[hybrid DFT (HSE06)] sinoite (Si2N2O), B–H complex (B_{Si}–H_{i}) (remark: B_Si–H_i(-2) is lower with its parts further apart): transition level above valence band (0/-2) = 4.95 eV, transition level below conduction band (0/-2) = 1.66 eV
[hybrid DFT (HSE06)] BiMg2O2(PO4) (space group Pnma), Bi vacancy: transition level above valence band (-2/-3) = 2.54 eV, transition level below conduction band (-2/-3) = 2.54 eV
[r2SCAN with HSE06 band edges] double perovskite Ca2ScSbO6, Ca antisite on the Sc site: transition level above valence band (0/-1) = 1.07 eV, transition level below conduction band (0/-1) = 4.71 eV
[DFT (r2SCAN)] wurtzite GaN (space group P63mc), Li–Be complex (Li_{Ga}–Be_{i}) (remark: Li_Ga–Be_i(0) can rearrange into a lower defect; Li_Ga–Be_i(0) is lower with its parts further apart; Li_Ga–Be_i can rearrange into a lower defect): transition level above valence band (+1/0) = 0.13 eV